Calculated properties

With LAK on r²SCAN geometries, we obtain for 4H-SiC (P63mc) with Cd on 2.78% of the C sites (1.3×10²¹ cm⁻³) (periodic array of neutral dopants, site beside 4 Si (hexagonal), at the undoped r2SCAN lattice, site symmetry 3m, no spin-orbit coupling) (remark: not checked against measurements; another form is close in energy, and other methods may prefer it) an atom-projected weight of Cd at the conduction band edge EC of 8.5 % and a difference in conduction band edge energy between spin channels (minority minus majority) of 0.011 eV.